DFT results

Within PBEsol, O8 Ta1 V3 [Cmmm] (-0.8% biaxial strain in the (100) plane) (remark: doubtful: the average over energy may be far from the value at the Fermi level itself, and can even change the other way) is found to have a density of states within about 0.4 eV of the Fermi energy of 0.417 states/eV per atom and a degree of spin polarisation around EF of 83.95 %.